Computed values

C₂H₄-adsorbed hydroxylated bixbyite Y₂O₃ (111) surface, 3.1 bridging OH groups/nm², coverage 0.52 per nm², intact | r2SCAN+rVV10 (remark: not checked against measurements) | ΔE_ads (negative means binding): -0.49 eV
AlHF₂* on Al-terminated NiAl(100) | RPBE//rev-vdW-DF2 (remark: the same calculation in rev-vdW-DF2 missed its lab check) | binding energy to the surface (negative if bound): -1.89 eV | ΔEf (vs. Al(s), HF(g), H₂(g)): -3.97 eV
SiCl₂ on Si-terminated tetragonal WSi₂(112) with 4.8 preadsorbed N atoms per nm², 1.24 nm² cell | r2SCAN+rVV10//rev-vdW-DF2 (remark: the same calculation in rev-vdW-DF2 missed its lab check on clean surfaces; the surface itself rearranges; the layer has a lower arrangement that the search missed) | binding energy to the surface (negative if bound): -2.51 eV | adsorption energy difference from the bare surface (positive if weaker): 0.10 eV
SiMe3(NHSiMe3) adsorbed on bare rutile TiO2(110), coverage 0.87 per nm², intact | RPBE-D3//r2SCAN+rVV10 (remark: not checked against measurements; depends on the slab's thickness) | ΔE_ads (negative means binding): -1.37 eV
CO on Ge(100)-(2×1) where every dimer carries one SH on one atom and one H on the other, the SH always on the same side of the row, coverage 0.78 per nm², intact | r2SCAN+rVV10 (remark: not checked against measurements) | ΔE_ads (negative means binding): -0.14 eV
Ru(acac)2(CO)2 adsorbed on Ru(10-15) precovered with 5.9 Al per nm², 1.69 nm² cell, acac: acetylacetonate | optB88-vdW//rev-vdW-DF2 (remark: the same calculation in rev-vdW-DF2 missed its lab check on clean surfaces) | binding energy to the surface (negative if bound): -4.59 eV
CH₃CH(CH₃)NCHCH₃ on Al/Cu-terminated η2-CuAl(001) (axis setting b < c < a) | rev-vdW-DF2 (remark: this method missed its lab check) | binding energy to the surface (negative if bound): -1.75 eV | reaction energy to form it from the gases CH₄, NH₃ and H₂: 2.78 eV
RuCp2 adsorbed on GaN(10-10), with one OH on each top Ga and one H on each top N, coverage 1.01 per nm², intact | r2SCAN+rVV10 (remark: not checked against measurements) | ΔE_ads (negative means binding): -0.63 eV
N₂O/monoclinic HfO₂(001) adsorption system, bare surface, coverage 0.95 per nm², intact | rev-vdW-DF2//r2SCAN+rVV10 (remark: the surface is metastable, as it has a lower form) | ΔE_ads (negative means binding): -0.47 eV
Rh(acac)(cod) adsorbed on Rh(111) precovered with 7.6 O per nm², 1.57 nm² cell, acac: acetylacetonate, cod: 1,5-cyclooctadiene | optB88-vdW//rev-vdW-DF2 (remark: the same calculation in rev-vdW-DF2 missed its lab check on clean surfaces; the layer rearranges into a higher form than its reference, and a lower one may exist; the layer has a lower arrangement that the search missed; the search may have missed a lower arrangement of the layer) | binding energy to the surface (negative if bound): -1.95 eV | adsorption energy difference from the bare surface (positive if weaker): 0.79 eV
Al(CH3CH(CH2)CH3)2(MeCp) adsorbed on Al-terminated D023-ZrAl3(110) | RPBE//rev-vdW-DF2 (remark: the same calculation in rev-vdW-DF2 missed its lab check) | binding energy to the surface (negative if bound): 0.52 eV | ΔEf (vs. Al(s), CH₄(g), H₂(g)): 14.15 eV
HI adsorbed on the Mo(110) surface precovered with 1.7 × 10^14 C₆H₆/cm², 1.75 nm² cell | optB88-vdW//rev-vdW-DF2 (remark: the same calculation in rev-vdW-DF2 missed its lab check on clean surfaces) | binding energy to the surface (negative if bound): -0.90 eV